DFT results

NbSiC2 (P3m1) by DFT-PBE → ΔE_f 0.11 eV per atom
In2TeSe (R3m, rhombohedral) by PET-OMAD-S+D3(BJ) (machine-learned potential) → ΔE_f -0.30 eV per atom
LiIn (R-3m) by PBE+D3 → ΔE_f -0.23 eV per atom
BaSnSe2Te (R3m, rhombohedral) by rVV10 → ΔE_f -0.78 eV per atom
Y4BiAsO4 (C2/m, monoclinic) by vdW-DF → ΔE_f -2.87 eV per atom
W2RuFe3 (Ama2, orthorhombic) by DFT-PBEsol → ΔE_f 0.01 eV per atom
Ag2BiAsS4 (C2/m) by DFT-PBE (remark: doubtful: it includes the strain energy of another functional's geometry) → ΔE_f -0.10 eV per atom
zirconium diarsenide (Pnma, orthorhombic) by DFT-PBE (remark: doubtful: it includes the strain energy of another functional's geometry) → ΔE_f -0.84 eV per atom
GaAlN2 (P3m1, trigonal), 33% unlike-species pairs, P3m1 ordering by PBE+D4 (remark: doubtful: it includes the strain energy of another functional's geometry) → ΔE_f -1.10 eV per atom
WReS4, 2D slab by DFT-PBE → ΔE_f -0.53 eV per atom
Lu3Pt2PdBi3 (Imm2, orthorhombic) by DFT-PBE → ΔE_f -0.91 eV per atom
TaTi2S4Se2 (P-3m1, trigonal) by PET-OMat-S (machine-learned potential) (remark: doubtful: it includes the strain energy of another functional's geometry) → ΔE_f -1.12 eV per atom